Calculated properties

Calculations on cubic LiCs₂NF₆ (Fm-3m) with EV93 (remark: doubtful) yield a direction-averaged hole mass mh (harmonic mean) of 4.470 m_0. With DFT (LDA), we obtain for hexagonal Pb₈SSe₇ (P-6m2) a direction-averaged hole mass mh (harmonic mean) of 0.231 m_0. Calculations on hexagonal WO₃ (P6/mmm) (biaxial ε∥ = -1%, (11-20) plane) with DFT-HSE06 (remark: doubtful) yield a direction-averaged hole mass mh (harmonic mean) of 1.714 m_0. With DFT-r2SCAN, we obtain for rhombohedral Al₆N₅As (R3) (biaxial ε∥ = -0.5%, (0001) plane) a direction-averaged hole mass mh (harmonic mean) of 0.857 m_0, an E(ε) − E(0) of 0.818 meV per atom and an average in-plane stress (tensile positive) of -2.019 GPa. With mBJ, we obtain for cubic SbGaO₃ (Pm-3m) (remark: doubtful) a direction-averaged hole mass mh (harmonic mean) of 0.442 m_0. With DFT-r2SCAN, we obtain for KScSSe (R3m) a direction-averaged hole mass mh (harmonic mean) of 0.473 m_0, a GH of 31.67 GPa, a VRH Young's modulus of 78.24 GPa, an elastic constant C11 of 97.49 GPa and an elastic constant C12 of 27.22 GPa. Calculations on triclinic SrSbVO₅ (P-1) (biaxial ε∥ = -3%, (100) plane) with DFT (LDA) yield a direction-averaged hole mass mh (harmonic mean) of 1.517 m_0. Calculations on CsHgScCl6 (P312) with SCAN (remark: doubtful) yield a direction-averaged hole mass mh (harmonic mean) of 5.244 m_0.